Simulation summary

compound, space group, method, result
Ba3Sr3Sb4As2, P-62m, r2SCAN+rVV10, electric field gradient (EFG) Vzz at barium nuclei -2.37 ×10²¹ V/m²; asymmetry parameter η of the Ba EFG tensor 0.81; magnitude of CQ(Ba) 13.5 MHz; highest zero-field quadrupole resonance frequency of the Ba nuclei 7.48 MHz; electric field gradient (EFG) Vzz at strontium nuclei -2.32 ×10²¹ V/m²; asymmetry parameter η of the Sr EFG tensor 0.12
CrFe2SnC, C2/m, r2SCAN meta-GGA, orbital-resolved DOS at EF for Cr 3d (eV⁻¹ per Cr atom) 0.65; orbital-resolved DOS at EF for Fe 3d (eV⁻¹ per Fe atom) 0.54; orbital-resolved DOS at EF for Sn 5s (eV⁻¹ per Sn atom) 0.017; orbital-resolved DOS at EF for Sn 5p (eV⁻¹ per Sn atom) 0.17; orbital-resolved DOS at EF for C 2p (eV⁻¹ per C atom) 0.078
Fe2Al3Si, Fd-3m, r2SCAN with spin–orbit coupling, iron orbital moment m_orb for S ∥ a 0.022 μB
CsKVS3, C2/m, r2SCAN+rVV10, per-atom electron population of the occupied S(3p) states 4.8; occupied S 3p band center relative to the valence band maximum -2.83 eV